{"formula": "near-interface V_Ga for SiO2 on polar-face GaN", "case": "0.6 Å deep in GaN from interface 1, the Ga-polar (0001) face of GaN in contact with SiO2, coordinated by 3 N and 1 O", "xc": "HISS", "remark": "one site in one model; shallow levels aren't counted; a nearby site is lower; a lower state of another sort isn't counted; includes a wider rearrangement of the stack", "energetically favoured charge state with E_F at the top of the GaN valence band [e]": 4, "stable charge state at the CBM of GaN [e]": -3}